Within DFT (r2SCAN), SnRhZr (space group P$\bar{6}$2m) is found to have a unscreened plasma energy of free electrons of 2.67 eV, a least unscreened plasma energy over polarisations of 0.94 eV, a lowest plasmon of 15.73 eV, a sunlight absorbed by an opaque piece of 47 %, a daylight through a 10 nm film of 17 % and a width of hyperbolic range of 0.16 eV. Within DFT (r2SCAN), Al$_{20}$V$_2$Th (space group Fd$\bar{3}$m) is found to have a unscreened plasma energy of free electrons of 2.96 eV, a lowest plasmon of 16.31 eV, a plasmonic quality −ε1/ε2 at 633 nm of 0.60, a sunlight absorbed by an opaque piece of 27 %, a daylight through a 10 nm film of 16 % and a mean interband ε2 from 800 to 2500 nm of 92. Within DFT (r2SCAN), In5GaSn4 (space group P4/mmm) is found to have a unscreened plasma energy of free electrons of 9.62 eV, a least unscreened plasma energy over polarisations of 9.29 eV, a lowest plasmon of 12.23 eV, a plasmonic quality −ε1/ε2 at 633 nm of 2.6, a sunlight absorbed by an opaque piece of 11 % and a daylight through a 10 nm film of 15 %. Within DFT (r2SCAN), SnGaPd$_6$Sr$_2$ (space group C2/m) is found to have a unscreened plasma energy of free electrons of 3.51 eV, a least unscreened plasma energy over polarisations of 3.11 eV, a lowest plasmon of 9.05 eV, a sunlight absorbed by an opaque piece of 44 %, a daylight through a 10 nm film of 26 % and a width of hyperbolic range of 0.00 eV. Within DFT (r2SCAN), Pd$_6$MgAs (space group P4/mmm) is found to have a unscreened plasma energy of free electrons of 4.08 eV, a least unscreened plasma energy over polarisations of 3.93 eV, a plasmonic quality −ε1/ε2 at 633 nm of 0.14, a sunlight absorbed by an opaque piece of 37 %, a daylight through a 10 nm film of 15 % and a width of hyperbolic range of 0.00 eV. Li4Si2H (space group Cmmm) was studied in DFT (r2SCAN), where its unscreened plasma energy of free electrons equals 3.79 eV, its least unscreened plasma energy over polarisations equals 1.91 eV, its lowest plasmon equals 1.70 eV, its interband onset equals 0.64 eV, its width of clear window above plasmon equals 0.00 eV and its sunlight absorbed by an opaque piece equals 60 %. Within DFT (r2SCAN), Cu$_3$MgY$_2$Ge$_4$ (space group P$\bar{4}$m2) is found to have a unscreened plasma energy of free electrons of 4.25 eV, a least unscreened plasma energy over polarisations of 2.15 eV, a lowest plasmon of 15.26 eV, a sunlight absorbed by an opaque piece of 44 %, a daylight through a 10 nm film of 23 % and a width of hyperbolic range of 0.03 eV. Ni$_{15}$TaGe$_4$ (space group P4/mmm) was studied in DFT (r2SCAN), where its unscreened plasma energy of free electrons equals 1.95 eV, its least unscreened plasma energy over polarisations equals 1.28 eV, its lowest plasmon equals 18.34 eV, its plasmonic quality −ε1/ε2 at 633 nm equals 0.42, its sunlight absorbed by an opaque piece equals 36 % and its daylight through a 10 nm film equals 19 %. Ga$_3$Ru$_2$Ca (space group Cmcm) was studied in DFT (r2SCAN), where its unscreened plasma energy of free electrons equals 3.74 eV, its least unscreened plasma energy over polarisations equals 2.77 eV, its lowest plasmon equals 14.46 eV, its plasmonic quality −ε1/ε2 at 633 nm equals 0.55, its sunlight absorbed by an opaque piece equals 41 % and its daylight through a 10 nm film equals 43 %. Within r2SCAN+U+rVV10, In2CrCl4 (space group I4/mmm) is found to have a unscreened plasma energy of free electrons of 1.62 eV, a least unscreened plasma energy over polarisations of 0.20 eV, a lowest plasmon of 13.50 eV, an interband onset of 0.44 eV, a sunlight absorbed by an opaque piece of 84 % and a daylight through a 10 nm film of 88 %. Sn$_3$La$_5$I (space group P6$_3$/mcm) was studied in DFT (r2SCAN), where its unscreened plasma energy of free electrons equals 1.39 eV, its least unscreened plasma energy over polarisations equals 1.12 eV, its lowest plasmon equals 8.18 eV, its sunlight absorbed by an opaque piece equals 54 %, its daylight through a 10 nm film equals 28 % and its width of hyperbolic range equals 0.00 eV. ScBaSb (space group P4/nmm) was studied in r2SCAN+rVV10, where its unscreened plasma energy of free electrons equals 1.81 eV, its least unscreened plasma energy over polarisations equals 1.69 eV, its lowest plasmon equals 10.93 eV, its sunlight absorbed by an opaque piece equals 67 %, its daylight through a 10 nm film equals 57 % and its width of hyperbolic range equals 0.00 eV. InRh$_2$Ca$_2$ (space group Immm) was studied in DFT (r2SCAN), where its unscreened plasma energy of free electrons equals 4.08 eV, its least unscreened plasma energy over polarisations equals 3.33 eV, its lowest plasmon equals 10.96 eV, its plasmonic quality −ε1/ε2 at 633 nm equals 0.06, its sunlight absorbed by an opaque piece equals 45 % and its daylight through a 10 nm film equals 32 %. Within DFT (r2SCAN), Sn$_6$Rh$_4$Sr (space group I$\bar{4}$2m) is found to have a unscreened plasma energy of free electrons of 2.87 eV, a least unscreened plasma energy over polarisations of 1.91 eV, a lowest plasmon of 14.38 eV, a sunlight absorbed by an opaque piece of 51 %, a daylight through a 10 nm film of 18 % and a width of hyperbolic range of 0.00 eV. SnTaTi$_2$ (space group Cmcm) was studied in DFT (r2SCAN), where its unscreened plasma energy of free electrons equals 3.05 eV, its least unscreened plasma energy over polarisations equals 2.79 eV, its lowest plasmon equals 18.35 eV, its sunlight absorbed by an opaque piece equals 45 %, its daylight through a 10 nm film equals 24 % and its width of hyperbolic range equals 0.00 eV. Within DFT (r2SCAN), Y2RuAl3 (space group R-3m) is found to have a unscreened plasma energy of free electrons of 4.01 eV, a least unscreened plasma energy over polarisations of 3.89 eV, a lowest plasmon of 15.65 eV, a plasmonic quality −ε1/ε2 at 633 nm of 0.30, a sunlight absorbed by an opaque piece of 41 % and a daylight through a 10 nm film of 31 %. BaNi2P4 (space group I4/mmm) was studied in DFT (r2SCAN), where its unscreened plasma energy of free electrons equals 3.65 eV, its least unscreened plasma energy over polarisations equals 3.44 eV, its lowest plasmon equals 14.55 eV, its sunlight absorbed by an opaque piece equals 55 %, its daylight through a 10 nm film equals 36 % and its width of hyperbolic range equals 0.00 eV. Within DFT (r2SCAN), ZnPd$_2$Y$_3$ (space group P4/mmm) is found to have a unscreened plasma energy of free electrons of 4.54 eV, a least unscreened plasma energy over polarisations of 3.23 eV, a lowest plasmon of 11.51 eV, a plasmonic quality −ε1/ε2 at 633 nm of 0.55, a sunlight absorbed by an opaque piece of 40 % and a daylight through a 10 nm film of 47 %. SrNi2Sb2 (space group I4/mmm) was studied in DFT (r2SCAN), where its unscreened plasma energy of free electrons equals 4.65 eV, its least unscreened plasma energy over polarisations equals 4.36 eV, its lowest plasmon equals 2.42 eV, its width of clear window above plasmon equals 0.00 eV, its plasmonic quality −ε1/ε2 at 633 nm equals 0.18 and its sunlight absorbed by an opaque piece equals 48 %. Within DFT (r2SCAN), PbAgPr (space group P6$_3$mc) is found to have a unscreened plasma energy of free electrons of 1.58 eV, a least unscreened plasma energy over polarisations of 1.11 eV, a lowest plasmon of 10.84 eV, a sunlight absorbed by an opaque piece of 47 %, a daylight through a 10 nm film of 21 % and a width of hyperbolic range of 0.00 eV. Within DFT (r2SCAN), RuY$_2$B$_{10}$ (space group Pbam) is found to have a unscreened plasma energy of free electrons of 2.48 eV, a least unscreened plasma energy over polarisations of 2.11 eV, a lowest plasmon of 20.63 eV, a sunlight absorbed by an opaque piece of 60 %, a daylight through a 10 nm film of 37 % and a width of hyperbolic range of 0.05 eV. Ta2Mo3 (space group R-3m) was studied in DFT (r2SCAN), where its unscreened plasma energy of free electrons equals 6.26 eV, its least unscreened plasma energy over polarisations equals 5.77 eV, its lowest plasmon equals 10.90 eV, its sunlight absorbed by an opaque piece equals 36 %, its daylight through a 10 nm film equals 17 % and its width of hyperbolic range equals 0.00 eV. Within DFT (r2SCAN), PdIr$_5$W$_2$ (space group Amm2) is found to have a unscreened plasma energy of free electrons of 3.79 eV, a least unscreened plasma energy over polarisations of 3.59 eV, a sunlight absorbed by an opaque piece of 39 %, a daylight through a 10 nm film of 11 %, a width of hyperbolic range of 0.00 eV and a mean interband ε2 from 800 to 2500 nm of 50. Within DFT (r2SCAN), Y3PdPt2InSn2 (space group Amm2) is found to have a unscreened plasma energy of free electrons of 3.66 eV, a least unscreened plasma energy over polarisations of 2.51 eV, a lowest plasmon of 13.87 eV, a sunlight absorbed by an opaque piece of 47 %, a daylight through a 10 nm film of 25 % and a width of hyperbolic range of 0.08 eV.